{"compound": "wurtzite ZnO with La on 12.5% of the cation sites and compensating vacancies on 6.25% of the cation sites", "system": "stress-free, one quasi-random Zn39La6O48 cell, uniform polarization reversal through the layered hexagonal structure", "method": "HSE06 on r²SCAN+rVV10 geometries", "theoretical bandgap (at the transition state) [eV]": 2.80}
{"compound": "an NbOI2-type monolayer of TiOBr2", "system": "relaxed from a polar start", "method": "r2SCAN", "remark": "not checked against measurements", "theoretical bandgap [eV]": 1.68}